When the point defect N_{i} in zinc-blende gallium arsenide (total magnetization (μB): 1 for q = 0, 0 for q = -1) is calculated with HISS (remark: this method missed its lab check), the transition level above valence band (0/-1) is 1.15 eV and the transition level below conduction band (0/-1) is 0.57 eV.
We ran hybrid DFT (HSE06) on the (Cl_{O} + Cl_{O}) complex in cuprous oxide in Pn-3m, no. 224 (most favourable atomic arrangement for each defect charge) (remark: not checked against measurements) and found that its relaxation volume (charge +1, Fermi level at the valence band top) is 15.8 Å³ and its relaxation volume (charge +1, Fermi level at the conduction band bottom) is 19.6 Å³.
When a Ga atom (bonded to 5 O; 3.95 Å from the defect) at an O vacancy holding two H (charge +2; as one H on metal and a hydroxyl; the missing O was bonded to 3 Ga and 1 Zn; nearest metals Ga at 1.8 Å, Ga at 2.0 Å, Ga at 2.4 Å, Zn at 2.7 Å and Ga at 3.5 Å) in amorphous In-Ga-Zn oxide (In:Ga:Zn = 1:4:1) is calculated with DFT (r2SCAN) (remark: not checked against measurements; a learned potential made the glass; without the cell's charged background, about 0.2 eV higher per unit of positive charge; with the core hole its sign may differ), the initial-state Ga 1s binding-energy shift (relative to its element's mean in the defect-free film) is 0.11 eV and the initial-state Ga 1s binding-energy shift (relative to the same atom without the defect) is 0.09 eV.
When a shorted capacitor of polar (Pca21) Hf0.5Zr0.5O2 (001) between W(110) electrodes (8 cation planes thick, ordered alloy, bcc W strained to fit the film, abrupt single-domain model, polarization counted from cubic fluorite, polarized from bottom to top, with one added O atom in the bottom electrode, one per 79 Å², neutral cell, planes counted from the interface that the polarization points away from) is calculated with r2SCAN+rVV10 (remark: not checked against measurements; the added atom left the layer that it was put in), the mean cation Bader charge in cation plane 7 is 2.66 e and the mean cation Bader charge in cation plane 8 is 2.28 e.
We ran all-electron r2SCAN ΔSCF on r2SCAN+rVV10 geometries on a Br atom (bonded to Ta; Br-Ta 2.48 Å; one of 2 alike) of gaseous tantalum pentabromide (TaBr5) (molecule in isolation) (remark: its lab check passed, but lacked some of these elements) and found that its core-level Br 3d5/2 binding-energy shift (relative to Br bonded to H in gaseous HBr) is -1.74 eV.
When Na migration by the vacancy mechanism in ScAl in Pm-3m (on Al's site, paired with a vacancy of Al, rich limits set by the pure elements or spontaneous vacancies, ignoring other compounds) is calculated with RPBE on r2SCAN geometries (remark: the same calculation in r2SCAN missed its lab check; the whole cell distorts, so it may depend on the cell's size; an upper bound; diffusion in real samples may be far faster), the activation energy of diffusion with equilibrium vacancies (Sc-rich) is 2.93 eV and the activation energy of diffusion with equilibrium vacancies (Al-rich) is 3.80 eV.
When Mo60Si15C25 with an amorphous structure (formed by rapid cooling of the melt) is calculated with r2SCAN on PBEsol geometries (remark: some light atoms bonded to each other; a learned potential made the glass), the density of states at the Fermi level is 0.51 states/(eV atom).
We ran r2SCAN on HSE06 geometries on the point defect Mg_{Si} in 3C-silicon carbide (3C polytype, charge -1, spin 1/2, about C3v symmetry, nucleus: Si with 4 C at 1.86 to 1.89 Å, 1.86 Å from the atom with the most spin, mean of 3 alike) (remark: the isotropic part lacks core polarization) and found that its isotropic ²⁹Si hyperfine coupling a is 24.9 MHz and its axial ²⁹Si hyperfine coupling b (A∥ = a + 2b) is 0.66 MHz.
We ran rev-vdW-DF2 on the band of the Si-H stretch of SiH2 bonded to N and O (the lower in wavenumber of 2 such; one mode per cell) at the reacting site before the step O-SiH2(NHtBu)* + H2O → O-SiH2(OH)* + tBuNH2 (earlier: SiH2(NHtBu)2 binds at O-H and loses NHtBu as tBuNH2) on amorphous InGaZnO4 surface model (OH coverage = 6.9 nm⁻²) (1.2 nm² supercell) (remark: such values missed their lab check in r2SCAN+rVV10; one small patch, and a learned potential made the glass) and found that its harmonic wavenumber is 2105 cm-1.
We ran r2SCAN+rVV10 on the reaction C=C + HCl → C(Cl)-CH of one molecule with one C=C bond in hydrogenated amorphous carbon (a-C:H) with 36% H (modelled as C96H54) (at one 1.37 Å bond picked for a low product, with the attacked C bonded to 1 H and 2 C, and the double bond's other C to 3 C at angles of 108° and 127° to the bond) (remark: not checked against measurements; the glass is a bond-switching model; other bonds change too; the molecule is no longer intact at the start) and found that its energy of the molecule beside the bond before it reacts (relative to the free gas and the empty glass) is -1.20 eV.
When the band of the O-H stretch of OH bonded to Si (one mode per cell) at the reacting site after the step O-HfBr3* + H → O-HfBr2* + HBr (earlier: HfBr4 binds at O-H and loses Br as HBr) on hydroxylated α-cristobalite SiO2(101) (single silanols, 4.9 OH/nm²) (1.6 nm² supercell) is calculated with rev-vdW-DF2 (remark: the product may have lower forms), the mean length of the stretching bonds is 0.972 Å.
We ran HISS on In on Si's site near the interface of amorphous SiO2 on amorphous InGaZnO4 (2.1 Å into the amorphous SiO2 from interface 2, at a site bonded to 4 O) (remark: one site in one model; a metastable level in HSE06; includes a wider rearrangement of the stack; involves a charge at which the stack's own anions bond to each other; not converged with the cell's size; the same calculation in HSE06 missed its lab check) and found that its transition level above valence band of amorphous InGaZnO4 (+1/0) is 2.03 eV.
When a surface Al atom (bonded to 3 O, and to N of the adsorbate; 0.3 Å above the adsorbate-free surface's top heavy atom) beside intact adsorbed HNEtMe on bare α-Al2O3(0001) (coverage 0.73 per nm²) is calculated with r2SCAN on r2SCAN+rVV10 geometries, the Bader charge of Al (ground state) is 2.46 e and the Bader charge of Al (with the core hole, counting its charge) is 2.94 e.
When Pd on C's site in C in Fd-3m (charge 0, spin 1, about C3v symmetry, nucleus: C with 4 C at 1.52 to 1.55 Å, 3.93 Å from the atom with the most spin, mean of 6 alike) is calculated with hybrid DFT (HSE06), the principal ¹³C hyperfine value (smallest in size) is 16.1 MHz, the principal ¹³C hyperfine value (middle in size) is 16.1 MHz, the principal ¹³C hyperfine value (largest in size) is 21.9 MHz and the core-polarization part of the isotropic ¹³C hyperfine coupling is -1.58 MHz.
We ran harmonic transition-state theory on r2SCAN+rVV10//rev-vdW-DF2 on the reaction SiH3OCH3* → SiH2OCH3* + H* on Si-terminated HfSi(210) (axes b < c < a) (remark: the same calculation in rev-vdW-DF2 missed its lab check on barriers) and found that its log10 of the forward rate constant in s⁻¹ (200 °C) is 12.0, its log10 of the forward rate constant in s⁻¹ (300 °C) is 12.2, its log10 of the forward rate constant in s⁻¹ (400 °C) is 12.4, its log10 of the backward rate constant in s⁻¹ (300 °C, per site at unit coverages) is 11.6 and its log10 of the reaction probability per collision from the gas (300 °C) is 0.0.
We ran DFT (r2SCAN) on zirconia in P42/nmc, no. 137 (tetragonal crystal structure) and found that its Bader charge of O (on the site beside 4 Zr) is -1.34 e and its Bader charge of Zr (on the site beside 8 O) is 2.69 e.
We ran DFT (PBEsol) on atomic site-swapping disorder in Cu2Al3 in P-3m1, no. 164 (LRO parameter 0.00, ordered = 1, random = 0) (remark: the lattice partly rebuilt itself on relaxing; a cell changed shape, which a film might not allow; not fully relaxed) and found that its root-mean-square displacement of the atoms from their lattice sites is 0.85 Å and its largest principal strain against the perfect crystal at equal volume (in any cell, uncertain by up to 2 points) is 4.8 %.
We ran r2SCAN+rVV10 on the band of the torsion of OH2 bonded to Al (mixed with the Al-O stretch of OH bonded to Al; one mode per cell) on AlN(0001) with a full mixed monolayer on the first-layer Al atoms (75% OH, 25% H2O) (1.0 nm² supercell) (remark: the slab has an unscreened polarization field; noisy force constants) and found that its harmonic wavenumber is 759 cm-1.
When an O atom (bonded to 4 Zn at 1.94 to 2.00 Å) (the 2nd highest in coupling of 3 such) in amorphous ternary oxide containing indium and zinc in a mole ratio of 1 to 5 (quenched structure 3, no defects) is calculated with HSE06 on r2SCAN geometries (remark: such values missed their lab check; a learned potential made the glass; the sign means little, as η is near 1), the quadrupole coupling C_Q of ¹⁷O is 1.58 MHz.
When the surface reaction RhCl3(ads) → RhCl2(ads) + Cl(ads) on Al/Rh-terminated RhAl(110) initially covered with 11.9 H adatoms per nm² (1.01 nm² surface supercell) is calculated with r2SCAN+rVV10//rev-vdW-DF2 (remark: the same calculation in rev-vdW-DF2 missed its lab check on clean surfaces' barriers; any barrier to entering the layer is left out), the energy of the transition state relative to the gas-phase reactant is -4.20 eV.
When the reaction Al(hfac)Cl* → AlCl* + hfac* on Al/Cu-terminated θ-CuAl2(101) (hfac: hexafluoroacetylacetonate) is calculated with harmonic transition-state theory on RPBE//rev-vdW-DF2 (remark: the surface itself rearranges; the saddle has no imaginary mode on a rigid slab), the log10 of the backward rate constant in s⁻¹ (300 °C, per site at unit coverages) is 10.0.
When an O atom (bonded to 1 In and 2 Ga; 3.19 Å from the defect) at an O vacancy holding one H (charge -1; as H on metal; the missing O was bonded to 1 In and 2 Ga; nearest metals Ga at 1.6 Å, In at 1.7 Å, Ga at 2.2 Å, Ga at 3.3 Å and In at 3.4 Å) in amorphous ternary oxide containing indium and gallium in a mole ratio of 1 to 5 is calculated with DFT (r2SCAN) (remark: such values missed their lab check; a learned potential made the glass; metals trap two of the electrons, and in HSE06 such forms are almost never as stable as charge +1; includes a lasting rearrangement of the glass; the sign means little, as η is near 1), the quadrupole coupling C_Q of ¹⁷O is -5.82 MHz and the field-gradient asymmetry η is 0.98.
We ran r2SCAN+rVV10 on an MFM capacitor of P4mm-phase PbTiO3 (001) with its O-terminated IrO2(110) top and bottom electrodes shorted (11 cation planes thick, ending in TiO2, rutile IrO2 strained to fit the film, abrupt single-domain model, at the interface that the polarization points toward) (remark: not checked against measurements; an electrode reconstructed; the film reconstructed here) and found that its areal density of contacts from the film's Pb to the electrode's O is 1.3 per nm², its shortest length of contacts from the film's Pb to the electrode's O is 2.53 Å, its mean length of contacts from the film's Pb to the electrode's O is 2.53 Å, its areal density of contacts from the film's Pb to the electrode's Ir is 1.3 per nm², its shortest length of contacts from the film's Pb to the electrode's Ir is 2.71 Å and its mean length of contacts from the film's Pb to the electrode's Ir is 2.71 Å.
We ran DFT (r2SCAN) on an In atom (with a share of the trapped electrons; neighbours O at 2.12, 2.19, 2.20 and 2.27 Å; nearest metal In at 2.77 Å; 3.79 Å from the defect) at interstitial H (charge -1; as a hydroxyl; nearest metals In at 2.4 Å, In at 2.5 Å, In at 2.5 Å, In at 2.6 Å and Ga at 3.0 Å) in amorphous ternary oxide containing indium and gallium in a mole ratio of 2 to 1 (remark: not checked against measurements; a learned potential made the glass; metals trap two of the electrons, and in HSE06 such forms are almost never as stable as charge +1; includes a lasting rearrangement of the glass; without the cell's charged background, about 0.2 eV higher per unit of positive charge; with the core hole its sign may differ) and found that its initial-state In 1s binding-energy shift (relative to its element's mean in the defect-free film) is 0.04 eV and its initial-state In 1s binding-energy shift (relative to the same atom without the defect) is 0.38 eV.